Simulation summary

1. α-cristobalite SiO2(101) slab bearing 4.9 single silanols (≡Si-OH) per square nanometer of surface, band of the Hf-O stretch of OH bonded to Hf (the 3rd highest in wavenumber of 3 such; 2 modes per cell) at the reacting site before the step Hf-O-H* + HfCl4 → Hf-O-HfCl3* + HCl (earlier: HfCl4 binds at O-H and loses Cl as HCl, then H2O replaces the grafted group's Cl with OH, releasing HCl (three times)), lateral cell size 1.6 nm²: rev-vdW-DF2 (remark: such values missed their lab check in r2SCAN+rVV10) intensity-weighted centroid of the harmonic frequencies 531 cm⁻¹
2. otherwise H-passivated Si(001)-(2×1) surface, band of the rock of SiH3 bonded to Ge (2 modes per cell) at the reacting site after the step SiH3Cl(g) → SiH3* + Cl* (at neighbouring atoms of two dimers in one row (bare Ge and bare Ge)), lateral cell size 2.4 nm²: r2SCAN+rVV10 (remark: the product may have lower forms) intensity-weighted centroid of the harmonic frequencies 512 cm⁻¹, harmonic wavenumber with deuterium substituted for hydrogen 382 cm⁻¹